Compound; Symmetry; Functional; Result
RaIrF6; R-3; DFT (r2SCAN); "average atomic basin volume of radium from Bader analysis 26.5 Å^3; average atomic basin volume of iridium from Bader analysis 12.1 Å^3; average atomic basin volume of fluorine from Bader analysis 13.7 Å^3"
C₁₉H₁₈N₂O; Cc, #9; r2SCAN+rVV10; "ΔE_hull 162 meV per atom; atomization energy per atom 5.10 eV/atom; calculated density 1.36 g/cm3"
Sr₂Eu(PO₄)₂; R3̄m, #166; r2SCAN shifted to the HSE06 gap; "direct absorption onset at α = 1 μm⁻¹ 4.14 eV; calculated E_onset − Eg 0.74 eV; direct absorption onset at α = 10 μm⁻¹ 9.23 eV; direct optical absorption coefficient α at λ = 589 nm 0.00 per μm; theoretical maximum power conversion efficiency of a 0.5 μm thick solar cell from direct absorption 0.3 %"
FePd₂Ag; R3̄m, #166; DFT (r2SCAN); "μ_0M_s 0.72 T; spin polarization of the density of states at the Fermi level -50 %"